We ran GGA-PBE on the neutral point defect V_Nb in NaLiTaNbO6 (R3) (simulation box of 40 atoms) and found that its net spin magnetisation per cell is 5 μB and its largest single-site spin moment (m_max) is 0.563 μB.
We ran r2SCAN meta-GGA on the point defect Sr_K in KO3Cl phase II (1/7 substitution) (remark: doubtful) and found that its net spin magnetisation per cell is 1 μB.
When the point defect La_Sr in SrSe (I4/mmm) (+3% (001) epitaxial strain, dopant fraction 1/16) is calculated with HSE06 hybrid DFT (remark: doubtful), the net spin magnetisation per cell is 0.248 μB and the largest single-site spin moment (m_max) is 0.042 μB.
We ran LDA+U on Sb substituting for Te in K2MnTe2 (Ibam) (25% Sb) and found that its net spin magnetisation per cell is 9 μB and its largest single-site spin moment (m_max) is 4.294 μB.
When a neutral F interstitial in zinc-blende SiGe (F-43m) (32-atom cell) is calculated with GGA-PBE (remark: doubtful), the net spin magnetisation per cell is 0.001 μB and the largest single-site spin moment (m_max) is 0.000 μB.
We ran mBJ on the point defect Ti_Ta in Li2TaSbO6 (R3) (1/4 substitution) and found that its net spin magnetisation per cell is 1 μB and its largest single-site spin moment (m_max) is 0.299 μB.
When the neutral point defect V_Ba in BaAlBO3F2 (P-62c) (simulation box of 48 atoms) is calculated with r2SCAN meta-GGA, the net spin magnetisation per cell is 2 μB and the largest single-site spin moment (m_max) is 0.157 μB.
We ran RPBE on the point defect N_O (site 4 of 4) in PbGe2SiO8 (C2) (with 6.25% nitrogen) and found that its net spin magnetisation per cell is 1.001 μB and its largest single-site spin moment (m_max) is 0.643 μB.
When N substituting for O (3-fold site) in MgZnGe2O6 (R3) (1 in 24) is calculated with GGA-PBEsol, the net spin magnetisation per cell is 1 μB and the largest single-site spin moment (m_max) is 0.531 μB.
When a neutral Co vacancy in a sheet of CoCl2 (36-atom cell) is calculated with GGA-PBE, the net spin magnetisation per cell is 35 μB and the largest single-site spin moment (m_max) is 2.577 μB.
We ran r2SCAN meta-GGA on the neutral point defect V_O (site 2 of 3) in CeOS (P3m1) (simulation box of 36 atoms) and found that its net spin magnetisation per cell is 2 μB and its largest single-site spin moment (m_max) is 0.456 μB.
When Co substituting for Fe in a sheet of H2FeO2 (1 in 7) is calculated with HSE03, the net spin magnetisation per cell is 27 μB and the largest single-site spin moment (m_max) is 3.694 μB.